## K1 Ni1 O4 V1 (R3̄), neutral O vacancy (Vac_O), O-rich
r2SCAN+U results
formation energy E_f: 5.27 eV

## monoclinic zirconia (P2₁/c), neutral O vacancy (V_O), O-rich
r2SCAN results
formation energy E_f: 6.49 eV

## CaCoN (P42/mmc), neutral N vacancy, N-rich
r2SCAN results
formation energy E_f: 3.97 eV

## Se5 Sn2 Sr3 (C2/m), neutral Se vacancy (V_Se), Se-rich
r2SCAN+rVV10 results
formation energy E_f: 3.41 eV

## Be2 Cu1 Ga1 Se4 (I4̄), neutral Ga vacancy (V_Ga), Ga-rich
r2SCAN results
formation energy E_f: 3.55 eV

## AgBi2O6 (C2/m), neutral O vacancy, O-rich
r2SCAN results
formation energy E_f: 0.53 eV

## La4CuAu2As8 (C2), neutral La vacancy, La-rich
r2SCAN results
formation energy E_f: 4.78 eV

## Ba3 Hg1 Na2 Po2 Te2 (R3̄m), neutral Po vacancy (V_Po), Po-rich
r2SCAN+rVV10 results
formation energy E_f: 3.43 eV

## Cd5Te4S (R3m), neutral Cd vacancy, Cd-rich
r2SCAN+rVV10 results
formation energy E_f: 2.42 eV

## monoclinic yttrium oxytungstate, neutral O vacancy (V_O), O-rich
r2SCAN results
formation energy E_f: 5.59 eV

## BiSbTe (Pnma), neutral Te vacancy, Te-rich
r2SCAN+rVV10 results
formation energy E_f: 1.50 eV

## Al1 Sc1 (Pm3̄m), neutral Sc vacancy (V_Sc), Sc-rich
r2SCAN results
formation energy E_f: 0.79 eV